DFT results

With HSE06, we obtain for vacant O site in amorphous InGaZnO4 (3 K/ps quench) (mean over 5 sites with 1 In + 1 Ga + 2 Zn around the O site) (remark: a learned potential made the glass; not checked against measurements) a lowest one-hop vacancy diffusion barrier, q = +2 of 0.57 eV.